With r²SCAN, we obtain for Bi$_6$AsO$_{12}$ (No. 148) an electrons per atom (filled shells, As 4p) of 1.2, a band centre from the Fermi level (filled shells, As 4p) of -5.30 eV, an electrons per atom (filled shells, O 2p) of 5.0 and a band centre from the Fermi level (filled shells, O 2p) of -2.59 eV.
With r²SCAN, we obtain for ZrO(SeO$_4$) (No. 15) a distance to the next valence band of 0.40 eV.
With r²SCAN, we obtain for Co4ZnGa11 (P2/m) a states at the Fermi level per eV per atom of its element (Co 3d) of 0.75, a states at the Fermi level per eV per atom of its element (Zn 3d) of 0.008, a states at the Fermi level per eV per atom of its element (Ga 4s) of 0.029 and a states at the Fermi level per eV per atom of its element (Ga 4p) of 0.20.
With r2SCAN with spin–orbit coupling, we obtain for C$_{13}$H$_{14}$N$_4$O$_3$S (No. 2) a valence spin splitting of 0.00 meV, a valence spin splitting coefficient α of 0.00 eV Å, a conduction spin splitting of 0.00 meV and a conduction spin splitting coefficient α of 0.00 eV Å.
Calculations on DyIrSi$_3$ (No. 107) with r²SCAN yield an interband ε2 (3 eV) of 18 and an interband ε2 (5 eV) of 8.1.
With r2SCAN+rVV10, we obtain for Mn$_3$Cr$_2$Te$_8$ (No. 164) a states at the Fermi level of 0.39 per eV per atom.
With r²SCAN, we obtain for NbNiRh (No. 38) an interband ε2 (3 eV) of 27 and an interband ε2 (5 eV) of 12.
Calculations on Ba3CuGa3 (C2/m) with r²SCAN yield a states at the Fermi level of 0.57 per eV per atom.